HISS gives yttrium at the scandium position in tetragonal MgSc$_{2}$Si$_{2}$ (space group P4/mbm) (1 in 12) a density of states N(E) averaged over approximately E$_{F}$ ± 0.4 eV of 0.244 states/eV per atom.

r²SCAN predicts that tetragonal Nb$_{4}$Pt$_{5}$ (space group I4/mmm) has a crystal density of 15.24 g/cm3, a mean nearest-neighbor separation of 2.784 Å, a unit-cell parameter a of 8.755 Å, a unit-cell parameter c of 3.829 Å and an average nearest-neighbor distance around Nb (CN = 12) of 2.867 Å.

HSE predicts that tetragonal ordered ZnS$_{0.25}$Te$_{0.75}$ (space group I$\bar{4}$2m) has a theoretical VBM–CBM gap of 2.2 eV.

r2SCAN+rVV10 predicts that B2 NiMn has a density of states N(E) averaged over approximately E$_{F}$ ± 0.4 eV of 0.488 states/eV per atom, a spin polarisation in the vicinity of the Fermi level of -38.50 % and a largest local spin magnetic moment μ$_{spin}$ of 3.861 Bohr magnetons.